Task: estimate the optB88-vdW//rev-vdW-DF2 result for MoBr₄(g) → Mo(s) + 2 Br₂(g) (remark: this method missed its lab check, putting depositions too far uphill).
Answer: reaction energy without zero-point or thermal corrections 2.81 eV, Gibbs reaction energy at 200 °C, all gases at 1 bar each 2.33 eV, Gibbs reaction energy at 300 °C, all gases at 1 bar each 2.23 eV and Gibbs reaction energy at 400 °C, all gases at 1 bar each 2.14 eV

Q: What does RPBE//rev-vdW-DF2 give for the reaction RuOF4(g) + 1/3 Al(CH3)3(g) → Ru(s) + 1/3 AlF3(g) + CF2O(g) + H2(g) + HF(g) (remark: this method missed its lab check, putting depositions too far uphill)?
A: The reaction energy without zero-point or thermal corrections is -3.47 eV, the Gibbs reaction energy at 200 °C, all gases at 1 bar each is -4.77 eV, the Gibbs reaction energy at 300 °C, all gases at 1 bar each is -5.00 eV and the Gibbs reaction energy at 400 °C, all gases at 1 bar each is -5.23 eV.